Computed values

1. cubic Sc-Ni compound ScNi₃ (space group Pm-3m): DFT (r2SCAN) Sc–Ni nearest-neighbor distance 2.60 Å
2. hexagonal Sc-Rh-Pd-Ga compound Sc₃RhPd₂Ga₃ (space group P-62m): DFT (r2SCAN) resistivity–mean free path product along the worst axis 18.3 ×10⁻¹⁶ Ω m²
3. monoclinic C₁₆H₁₃BrN₂O₃ (space group Cc): r²SCAN+rVV10 shifted to the HSE06 gap refractive index in the long-wavelength limit 1.93, high-frequency dielectric constant ε_∞ 3.73, 589 nm refractive index 2.07, optical birefringence (λ → ∞) 0.086, optical birefringence at 589 nm 0.195, V-number 7.0
4. tetragonal Sc-Fe-Rh compound ScFe₃Rh₄ (space group P4/mmm): DFT (r2SCAN) Fe–Rh nearest-neighbor distance 2.60 Å, Sc–Rh nearest-neighbor distance 2.67 Å
5. triclinic CsUH₂Cl₈ (space group P-1): r²SCAN+rVV10 μ_0M 0.037 T
6. cubic lutetium nickel boride Lu₂Ni₂₁B₆ (space group Fm-3m): DFT (r2SCAN) Fermi-level DOS projected onto Lu 5d orbitals (per eV per Lu atom) 0.20, Fermi-level DOS projected onto Lu 4f orbitals (per eV per Lu atom) 0.003, Fermi-level DOS projected onto Ni 3d orbitals (per eV per Ni atom) 0.57, Fermi-level DOS projected onto B 2p orbitals (per eV per B atom) 0.18
7. Y6MnSb2 (space group P-62m): r²SCAN+rVV10 D(E_F) 0.31 per eV per atom
8. monoclinic manganese indium aluminum sulfide MnIn₂AlS₆ (space group C2/c): DFT (r2SCAN) valence-band separation E_v1 − E_v2 within the VBM spin channel 0.00 eV
9. tetragonal K₃RuO₄F (space group I4/mcm): DFT (r2SCAN) valence-band separation E_v1 − E_v2 within the VBM spin channel 0.08 eV
10. BaIr4Se8 (space group C2/m): DFT (r2SCAN) average Bader volume per Ba atom 27.4 Å^3, average Bader volume per Ir atom 17.7 Å^3, average Bader volume per Se atom 22.6 Å^3
11. cubic Y-Pt-Cu compound YPt₄Cu (space group F-43m): DFT (r2SCAN) position of the reflectivity dip 670 nm, reflectivity at the dip 53 %
12. monoclinic Sn₅TeSe₅ (space group C2/m): r²SCAN+rVV10 elastic constant C11 74.8 GPa, elastic constant C12 19.7 GPa, elastic constant C13 35.7 GPa, elastic constant C22 86.2 GPa, elastic constant C23 12.3 GPa, elastic constant C33 76.8 GPa
13. monoclinic palladium copper arsenide Pd₂Cu₂As (space group C2/c): DFT (r2SCAN) D(E_F) 0.34 per eV per atom
14. YbPtZn (space group Pnma): DFT (r2SCAN) ε_2 at 3 eV excluding the intraband (Drude) term 11, ε_2 at 5 eV excluding the intraband (Drude) term 5.4
15. Y2Ir3PdGe4 (space group P-4m2): DFT (r2SCAN) principal component of the electric field gradient at the yttrium site 4.04 ×10²¹ V/m², electric field gradient asymmetry η at the yttrium nucleus 0.29, principal component of the electric field gradient at the palladium site 3.93 ×10²¹ V/m², electric field gradient asymmetry η at the palladium nucleus 0.00, Pd quadrupolar coupling magnitude 62.7 MHz, Pd NQR frequency ν_NQR (highest line) 18.8 MHz
16. orthorhombic sodium palladium hydride NaPd₃H₂ (space group Cmmm): DFT (r2SCAN) Fermi-level DOS projected onto Pd 4d orbitals (per eV per Pd atom) 0.31, Fermi-level DOS projected onto H 1s orbitals (per eV per H atom) 0.088